* regular Si–Si bond with a single additional F atom, near the SiO2/unstrained Si0.5Ge0.5(001) interface, 0.7 Å into the Si0.5Ge0.5 from interface 2: HSE06 (remark: one site in one model; the passivant doesn't stay bonded at the defect; this method missed its lab check) Fermi level position above the Si0.5Ge0.5 VBM where the stable charge state changes between +1 and -1 0.39 eV